First-principles data

* F segregated at the Σ9 (114)[1-10] symmetric tilt grain boundary in bcc W, one impurity atom per 0.85 nm²: r2SCAN (remark: not checked against measurements) free-surface segregation energy, ΔE_seg^FS, relative to substitutional solute in bulk W, for the lowest-energy site on either fracture surface (negative = segregation favored) -7.30 eV
* IrSi (space group Pnma), interstitial O, another low site, O next to 2 Si and 1 Ir, 1.39 Å from the nearest ideal Si site: r2SCAN closest O-Si contact 1.65 Å, closest O-Ir contact 2.02 Å
* Si dangling bond with three Si back-bonds in the near-interface region of Si(001) covered by HfO2, 0.7 Å into the Si from interface 2, the lower (001) face of Si against HfO2, total charge 0, reaction: Si• + H2O → Si-OH + H: HISS (remark: one path at one site in one model; the released atom ends up bonded, not free; an end point may not be fully relaxed; more than one step, with one saddle converged; the path dips below its end; not checked against measurements) reverse reaction barrier 0.70 eV
* Mo(110)-(2×1) with 0.5 ML of O in threefold hollow sites, C atom (bonded to O and Ru, and to 3 Mo of the surface) of intact adsorbed tricarbonyl(1,3-cyclohexadiene)ruthenium, adsorbate coverage of 0.89 per nm²: PBEsol ΔSCF on r²SCAN+rVV10 geometries (remark: not checked against measurements; at best metastable, as a reacted form is lower) core-level C 1s binding-energy shift (relative to C bonded to O and Ru in gaseous Ru(chd)(CO)3, after adding the adsorbate-free surface's work function) -2.86 eV